CoMgBr$_4$ (space group C2/m, no. 12)
functional: r²SCAN+U+rVV10
calculated band-gap energy: 2.74 eV

Pd$_5$TiSb (space group P4/mmm, no. 123)
functional: r2SCAN
ρλ along the worst axis: 69.2 ×10⁻¹⁶ Ω m²

Na2TlPuO6 (space group P21/c)
functional: r2SCAN
energy separation to the next valence band of the same spin: 0.00 eV

Pa$_6$P$_2$Te$_3$S (space group C2/m, no. 12)
functional: r²SCAN+rVV10
bare intraband plasma frequency ħω_p: 2.78 eV
minimum unscreened ħω_p over polarizations: 2.16 eV
energy of the lowest plasmon mode: 17.17 eV
opaque-surface solar absorptance α$_{sol}$: 52 %
daylight transmittance of a 10 nm film: 47 %
bandwidth of hyperbolic dispersion: 0.00 eV

Ag$_2$CuPt (space group Pmm2, no. 25)
functional: r2SCAN
reflectivity at 450 nm: 55 %
reflectivity at 550 nm: 60 %
reflectivity at 633 nm: 63 %
reflectivity at 650 nm: 63 %

NbHfY$_2$N$_4$ (space group P2/m, no. 10)
functional: r2SCAN
density of states at the Fermi level: 0.32 per eV per atom

Cu$_4$O$_9$P$_2$ (space group Pnma, no. 62)
functional: r2SCAN
hole effective mass along the a axis: 3.9 m_0
m*$_h$,b: 35 m_0
m$_h$* (∥ c): 47 m_0

K2PbHgF6 (space group P4mm)
functional: r2SCAN
calculated band-gap energy: 2.16 eV